## α-cristobalite SiO2(101) with 4.9 single silanols per nm², band of the O-H stretch of hydrogen-bonded OH bonded to Si (one mode per cell) at the reacting site before the step O-Ru(C5H5)* + HCOOH → O-Ru(O2CH)* + CpH (earlier: RuCp2 binds at O-H and loses Cp as CpH), 1.6 nm² cell
rev-vdW-DF2 results
mean internuclear distance r of the bonds taking part in the stretch: 0.990 angstrom